DFT results

| Crystal | Space group | Theory | Remark | Result |
|---|---|---|---|---|
| Hf-Ta-Ni-Al compound HfTa3Ni3Al5 | #8 | DFT (r2SCAN) | the magnetic order is undecided | maximum local magnetic moment 0.43 Bohr magnetons; spontaneous magnetization 0.13 T; magnitude of the spin polarization at the Fermi level 12 %; energy advantage of parallel spin alignment over the best alternative arrangement 2 meV per magnetic atom |
| Mn-Fe-Co-Ni compound Mn3Fe2CoNi3 | #99 | DFT (r2SCAN) | - | maximum local magnetic moment 3.77 Bohr magnetons; spontaneous magnetization 2.30 T; magnitude of the spin polarization at the Fermi level 44 %; energy advantage of parallel spin alignment over the best alternative arrangement 8 meV per magnetic atom |
| Ta2Ni3Ge (tantalum nickel germanide) | #194 | DFT (r2SCAN) | - | maximum local magnetic moment 0.59 Bohr magnetons; spontaneous magnetization 0.44 T; magnitude of the spin polarization at the Fermi level 3 %; energy advantage of parallel spin alignment over the best alternative arrangement 20 meV per magnetic atom |
| Mn2Fe3Ge | P63/mmc | DFT (r2SCAN) | the magnetic order is undecided | maximum local magnetic moment 3.71 Bohr magnetons; spontaneous magnetization 2.11 T; magnitude of the spin polarization at the Fermi level 14 %; energy advantage of parallel spin alignment over the best alternative arrangement 3 meV per magnetic atom |
| V2SiO4 | #65 | DFT (r2SCAN) | - | maximum local magnetic moment 2.08 Bohr magnetons; spontaneous magnetization 0.00 T; energy advantage of parallel spin alignment over the best alternative arrangement -371 meV per magnetic atom |
| Ti3In | Pm-3n | DFT (r2SCAN) | the magnetic order is undecided | maximum local magnetic moment 0.63 Bohr magnetons; spontaneous magnetization 0.00 T; magnitude of the spin polarization at the Fermi level 0.00 %; energy advantage of parallel spin alignment over the best alternative arrangement -4 meV per magnetic atom |
| La-Sc-Bi compound LaSc26Bi13 | #99 | r2SCAN+rVV10 | the magnetic order is undecided | maximum local magnetic moment 0.74 Bohr magnetons; spontaneous magnetization 0.05 T; magnitude of the spin polarization at the Fermi level 4 %; energy advantage of parallel spin alignment over the best alternative arrangement -1 meV per magnetic atom |
| η-Ti4Cu2O | - | DFT (r2SCAN) | the magnetic order is undecided | maximum local magnetic moment 0.38 Bohr magnetons; spontaneous magnetization 0.28 T; magnitude of the spin polarization at the Fermi level 23 %; energy advantage of parallel spin alignment over the best alternative arrangement 3 meV per magnetic atom |
| MgZr3N | P3m1 | DFT (r2SCAN) | the magnetic order is undecided | maximum local magnetic moment 0.11 Bohr magnetons; spontaneous magnetization 0.02 T; magnitude of the spin polarization at the Fermi level 19 %; energy advantage of parallel spin alignment over the best alternative arrangement 0.0 meV per magnetic atom |
| MgV3Si2O8 | R-3m | DFT (r2SCAN) | - | maximum local magnetic moment 2.03 Bohr magnetons; spontaneous magnetization 0.00 T; energy advantage of parallel spin alignment over the best alternative arrangement -383 meV per magnetic atom |
| Ti8Ga4N (titanium gallium nitride) | #194 | DFT (r2SCAN) | - | maximum local magnetic moment 0.49 Bohr magnetons; spontaneous magnetization 0.00 T; magnitude of the spin polarization at the Fermi level 0.00 %; energy advantage of parallel spin alignment over the best alternative arrangement -9 meV per magnetic atom |
| La3Ti4O12 (lanthanum titanium oxide) | #155 | DFT (r2SCAN) | the magnetic order is undecided | maximum local magnetic moment 0.20 Bohr magnetons; spontaneous magnetization 0.00 T; magnitude of the spin polarization at the Fermi level 0.00 %; energy advantage of parallel spin alignment over the best alternative arrangement -4 meV per magnetic atom |